Within r2SCAN, the (010) face of Mo8Ga15InO48 (#42) is found to have a surface energy per unit area of 0.72 J m⁻². The (001) face of CoLiAs (#129) (no spin) was studied in r²SCAN+rVV10, where its surface energy per unit area equals 0.58 J m⁻². Within r²SCAN+D4, the (11-23) surface of Ga2Se3 (R-3m) (remark: perhaps lowered by a distortion) is found to have a surface energy per unit area of 0.20 J m⁻². The (001) face of IrNiBa2 (#38) (no spin) was studied in LDA, where its surface energy per unit area equals 0.36 J m⁻². The (120) surface of Mg2GeO4 (Imma) was studied in r2SCAN, where its surface energy per unit area equals 1.70 J m⁻². The (111) face of TaZr2Si2 (#127) was studied in r2SCAN, where its surface energy per unit area equals 2.36 J m⁻². Within r2SCAN, the (101) surface of Rh4SiAs3 (Pm) is found to have a surface energy per unit area of 1.30 J m⁻². The (0001) surface of KSbO3 (R-3) was studied in r2SCAN, where its surface energy per unit area equals 0.27 J m⁻². The (211) face of Pt4KGe2 (#136) was studied in r²SCAN+rVV10, where its surface energy per unit area equals 1.17 J m⁻². Within r2SCAN, the (10-10) face of Ni3Zr2Si (#194) (no spin) is found to have a surface energy per unit area of 2.14 J m⁻². Within r2SCAN, the (210) surface of ErSi (Pnma) is found to have a surface energy per unit area of 1.24 J m⁻². The (100) face of RuMo2B2 (#58) was studied in r2SCAN, where its surface energy per unit area equals 3.23 J m⁻². The (001) face of Zr4SiC2 (#63) was studied in r2SCAN, where its surface energy per unit area equals 2.04 J m⁻². The (11-3) face of NbCrCaSrO6 (#7) was studied in r2SCAN, where its surface energy per unit area equals 1.48 J m⁻². Within r2SCAN, the (101) surface of GaSiO3 (I41/a) is found to have a surface energy per unit area of 0.91 J m⁻². The (11-22) face of Sn4Ti5 (#193) was studied in r2SCAN, where its surface energy per unit area equals 1.17 J m⁻². The (02-21) face of Ni3Mg2Si Laves phase (no spin) was studied in r²SCAN+rVV10, where its surface energy per unit area equals 2.13 J m⁻². The (11-20) surface of PtTl (P63/mmc) was studied in r2SCAN, where its surface energy per unit area equals 0.85 J m⁻². The (001) face of SnBiSe2F (#129) was studied in r²SCAN+rVV10, where its surface energy per unit area equals 0.30 J m⁻². The (01-12) surface of Ca3Pt8Hg (R3m) was studied in r²SCAN+rVV10, where its surface energy per unit area equals 1.73 J m⁻². The (102) face of InRhSc2 (#123) was studied in r2SCAN, where its surface energy per unit area equals 1.18 J m⁻². Within r²SCAN+rVV10, the (111) face of Cu2RhTi (#99) is found to have a surface energy per unit area of 2.24 J m⁻². The (12-1) face of In8Sc7YSe16 (#12) was studied in r2SCAN, where its surface energy per unit area equals 0.36 J m⁻². Within r2SCAN, the (311) face of SnS2 (#227) is found to have a surface energy per unit area of 0.41 J m⁻².